trigonal CaO8Zn7 (P3m1), +2.25% (10-10) biaxial strain by hybrid DFT (HSE06) → calculated electronic band gap 2.7 eV